{"formula": "cubic OsNi2Si", "sg": "No. 225", "xc": "r²SCAN", "DOS within ~0.2 eV of EF [states/eV per atom]": 0.904, "average band velocity magnitude at EF [10⁵ m/s]": 2.253}
{"formula": "Ag2PbGeSe4", "sg": "Ama2", "case": "on the lattice of Ag2PbGeS4", "xc": "r²SCAN", "calculated direct band gap [eV]": 0.999}
{"formula": "rock-salt TiC", "sg": "Fm-3m", "case": "at 10 GPa", "observed": "TiC (NaCl type, Fm-3m) at ambient pressure: a = 4.327 Å (bulk); TiC (fcc, Fm-3m) at ambient pressure: density = 4.93 g/cm³", "xc": "r²SCAN", "lattice parameter a [Å]": 4.282, "volumetric mass density [g/cc]": 5.067, "mean nearest-neighbour (NN) spacing [Å]": 2.141, "shortest Ti–neighbor distance in the first coordination shell [Å]": 2.141, "longest Ti–X distance (X = first-shell neighbor) [Å]": 2.141, "relative change in volume ΔV/V0 [%]": -3.510}
{"formula": "cubic LiRhPtBi", "sg": "No. 216", "case": "6 GPa", "xc": "WC", "calculated band-gap energy [eV]": 0.00}
{"formula": "orthorhombic Zr2MoRu3Si3", "sg": "No. 38", "case": "+2% uniaxial strain parallel to [100]", "xc": "r²SCAN", "atomic volume [Å3/atom]": 15.3}
{"formula": "monoclinic GaAl4Sb5", "sg": "No. 8", "case": "(100) in-plane biaxial strain of -2.4%", "xc": "PBE", "atomic volume [Å3/atom]": 29.2}
{"formula": "tetragonal Ta2VO6", "sg": "No. 113", "xc": "PBE", "ΔHf [eV per atom]": -2.65}
{"formula": "monoclinic TaPtSe4", "sg": "No. 12", "case": "4 GPa", "xc": "LDA", "DOS within ~0.2 eV of EF [states/eV per atom]": 0.571}
{"formula": "NbMoS3Se", "sg": "P3m1", "xc": "PBE", "DOS within ~0.2 eV of EF [states/eV per atom]": 0.451}
{"formula": "HfTiTe4", "case": "sheet", "xc": "HSE06", "calculated band-gap energy [eV]": 0.00}
{"formula": "orthorhombic Co2NiAl", "sg": "No. 47", "case": "cell parameters taken from Co2PtAl", "xc": "PBEsol", "mean nearest-neighbour (NN) spacing [Å]": 2.503, "mean Ni-site bond distance (CN = 12) [Å]": 2.568}
{"formula": "triclinic InGaAl2S5O", "sg": "No. 1", "case": "(001) in-plane biaxial strain of -3%", "xc": "PBEsol", "lattice parameter a [Å]": 7.086, "unit cell dimension b [Å]": 7.525, "c-axis length [Å]": 7.918, "volumetric mass density [g/cc]": 3.824, "mean nearest-neighbour (NN) spacing [Å]": 2.141, "shortest In–neighbor distance in the first coordination shell [Å]": 2.081}
{"formula": "orthorhombic CsFeS2", "sg": "No. 71", "case": "(001) in-plane biaxial strain of -3%", "xc": "SevenNet-0 (machine-learned potential)", "ΔE vs. the undeformed cell [meV per atom]": 6.232, "avg. in-plane stress (+ = tension) [GPa]": -1.182}
{"formula": "tetragonal PbBi2Te4", "sg": "No. 119", "case": "1.5 GPa", "xc": "PBEsol", "relative change in volume ΔV/V0 [%]": -3.401}
{"formula": "orthorhombic Li2AuF5", "sg": "No. 63", "xc": "LDA", "remark": "doubtful: it relaxed to a cell whose proportions differ from the given one's by over 8%", "ΔHf [eV per atom]": -2.14}
{"formula": "monoclinic Sc5In2N7", "sg": "No. 12", "case": "C2/m atomic arrangement with 38% mixed pairs", "xc": "PBE", "conduction-band effective mass [m_0]": 0.47}